a-GaZnO (Ga:Zn = 5:1), O atom (bonded to 2 Ga and 1 Zn at 1.82 to 2.00 Å), sample 1, generated by quenching, no defect introduced
functional: r2SCAN with semicore states
remark: such values missed their lab check; a learned potential made the glass
¹⁷O quadrupolar coupling constant C_Q: 5.46 MHz

amorphous InGaZnO4, O atom (bonded to 3 Ga and 1 Zn; 2.75 Å from the defect) at an O vacancy (charge +2; the missing O was bonded to 1 In, 2 Ga and 1 Zn; nearest metals Ga at 2.3 Å, In at 2.4 Å, Ga at 2.5 Å, Ga at 2.8 Å and Zn at 2.9 Å)
functional: LAK on r2SCAN geometries
remark: such values missed their lab check; a learned potential made the glass
¹⁷O quadrupolar coupling constant C_Q: -2.93 MHz

non-crystalline In–Ga–Zn oxide with [In]:[Ga]:[Zn] = 4:2:3, O atom (bonded to 2 In and 1 Ga; 3.70 Å from the defect) at interstitial H (charge +1; as a hydroxyl; nearest metals Zn at 2.3 Å, In at 2.4 Å, Ga at 2.5 Å, Zn at 2.7 Å and In at 3.0 Å)
functional: HSE06 on r2SCAN geometries
remark: such values missed their lab check; a learned potential made the glass; includes a lasting rearrangement of the glass
¹⁷O quadrupolar coupling constant C_Q: 6.23 MHz

non-crystalline In–Ga–Zn oxide with [In]:[Ga]:[Zn] = 2:2:1, O atom (bonded to 1 In, 1 Ga and 1 Zn; 3.27 Å from the defect) at interstitial H (charge -1; as a hydroxyl; nearest metals Zn at 2.5 Å, In at 2.7 Å, Zn at 2.7 Å, In at 3.0 Å and Ga at 3.1 Å)
functional: r2SCAN
remark: such values missed their lab check; a learned potential made the glass; metals trap two of the electrons, and in HSE06 such forms are almost never as stable as charge +1
¹⁷O quadrupolar coupling constant C_Q: 3.01 MHz
EFG tensor asymmetry: 0.47

non-crystalline In–Ga–Zn oxide with [In]:[Ga]:[Zn] = 1:2:1, O atom (bonded to 1 In, 1 Ga and 1 Zn; to 1 In, 1 Ga and 2 Zn without the defect; 3.40 Å from the defect) at an O vacancy holding one H (charge -1; as H on metal; the missing O was bonded to 1 In and 2 Ga; nearest metals In at 1.6 Å, Ga at 1.7 Å, Ga at 2.0 Å, Zn at 3.4 Å and In at 3.8 Å)
functional: r2SCAN
remark: such values missed their lab check; a learned potential made the glass; metals trap two of the electrons, and in HSE06 such forms are almost never as stable as charge +1
¹⁷O quadrupolar coupling constant C_Q: 4.44 MHz
EFG tensor asymmetry: 0.37

amorphous In-Ga-Zn oxide (In:Ga:Zn = 1:1:2), O atom (bonded to 3 In and 1 Ga; 3.28 Å from the defect) at an O vacancy holding one H (charge -1; as H on metal; the missing O was bonded to 3 In and 1 Zn; nearest metals Zn at 1.9 Å, In at 2.2 Å, In at 2.6 Å, In at 3.1 Å and Zn at 3.7 Å)
functional: LAK on r2SCAN geometries
remark: such values missed their lab check; a learned potential made the glass; metals trap two of the electrons, and in HSE06 such forms are almost never as stable as charge +1; includes a lasting rearrangement of the glass
¹⁷O quadrupolar coupling constant C_Q: 1.13 MHz

a-InZnO (In:Zn = 2:1), O atom (bonded to 3 In and 1 Zn; 3.23 Å from the defect) at interstitial H (charge +1; as a hydroxyl; nearest metals Zn at 2.3 Å, In at 2.6 Å, In at 2.6 Å, Zn at 2.6 Å and In at 2.9 Å)
functional: LAK on r2SCAN geometries
remark: such values missed their lab check; a learned potential made the glass
¹⁷O quadrupolar coupling constant C_Q: -1.29 MHz

a-InZnO (In:Zn = 1:1), O atom (neighbours In at 2.05 Å (which has 5 O), In at 2.09 Å (5 O), In at 2.18 Å (6 O); 2.54 Å from the defect) at an O vacancy (charge 0; the missing O was bonded to 4 In; nearest metals In at 1.9 Å, In at 2.1 Å, In at 2.2 Å, In at 2.4 Å and Zn at 3.5 Å)
functional: HSE06 on r2SCAN geometries
remark: such values missed their lab check; a learned potential made the glass; it may ionize in a larger cell
¹⁷O quadrupolar coupling constant C_Q: -3.80 MHz
EFG tensor asymmetry: 0.48